When Tl2LuF5 in Cmcm is calculated with HSE06, the calculated E_g (direct) is 4.78 eV. When hexagonal Ir₃Ta₂Hf₃ in P6₃/mcm is calculated with PBEsol, the formation energy per atom is -0.71 eV/atom.